Computed values

PBE run on PtSe2 (platinum diselenide), isolated sheet finished: mean in-plane Young's modulus of the sheet = 66.79 N/m